Simulation summary

Compound & Symmetry & Functional & Remark & Result \\
\hline
ScPt$_{2}$Sn & Cmcm, no. 63 & r²SCAN & metallic, and in good metals electrons carry most of the heat & ratio of bulk modulus to shear modulus 2.98; P-wave velocity V$_{P}$ 4.07 km s⁻¹; transverse wave speed c$_{T}$ 1.96 km s⁻¹; average acoustic velocity 2.20 km s⁻¹; Debye temperature 247 K; theoretical minimum κ$_{L}$ 0.63 W/(m K) \\
Na$_{2}$BeSe$_{2}$ & Ibam, no. 72 & r²SCAN & - & electron m* (∥ a) 0.25 m0; c-axis electron effective mass 0.26 m0; electron effective mass along b 0.26 m0 \\
SrCuAlSi$_{2}$ & I$\bar{4}$m2, no. 119 & r²SCAN & - & imaginary part of the interband dielectric function at 0.5 eV 15; imaginary part of the interband dielectric function at 0.75 eV 12; imaginary part of the interband dielectric function at 1 eV 12; imaginary part of the interband dielectric function at 1.25 eV 12; imaginary part of the interband dielectric function at 1.5 eV 16; imaginary part of the interband dielectric function at 2 eV 18 \\
Ti$_{2}$RuIr & P4/mmm, no. 123 & r²SCAN & - & Ti 3d partial density of states at the Fermi level per eV per Ti atom 0.81; Ru 4d partial density of states at the Fermi level per eV per Ru atom 0.46; Ir 5d partial density of states at the Fermi level per eV per Ir atom 0.37 \\
AlP$_{2}$O$_{6}$F & C2/c, no. 15 & r²SCAN & - & Al 3p electron count per atom (filled states) 0.7; VBM-referenced center of mass of the occupied Al 3p partial DOS -5.01 eV; P 3p electron count per atom (filled states) 1.1; VBM-referenced center of mass of the occupied P 3p partial DOS -6.08 eV; O 2p electron count per atom (filled states) 5.0; VBM-referenced center of mass of the occupied O 2p partial DOS -3.37 eV \\
Tl$_{3}$AsS$_{3}$ & R3m, no. 160 & HSE & - & theoretical energy gap 1.50 eV \\
Ce2PrSmN4 & P2/m & HSE & 4f moments left out & highest Ce on-site moment magnitude within atom-centered spheres 0.87 μ_B \\
NaV$_{2}$O$_{4}$ & Pmc2$_{1}$, no. 26 & r2SCAN+U & - & spontaneous magnetization 0.49 T \\
Ti4Ni2P3 & Amm2 & r²SCAN & - & elastic stiffness C11 285 GPa; elastic stiffness C12 153 GPa; elastic stiffness C13 121 GPa; elastic stiffness C22 278 GPa; elastic stiffness C23 119 GPa; elastic stiffness C33 339 GPa \\
K3UCl7 & Cm, monoclinic & r2SCAN+U & - & spontaneous magnetization 0.067 T \\
Sc$_{6}$Ni$_{5}$Ge & Immm, no. 71 & r²SCAN & - & avg. Bader charge (Sc) 1.49 e; avg. Bader charge (Ni) -1.47 e; avg. Bader charge (Ge) -1.60 e \\
Cr(Se$_{2}$O$_{5}$)(HSeO$_{3}$) & Pnma, no. 62 & r2SCAN+U & - & average volume per atom 14.6 Å3/atom \\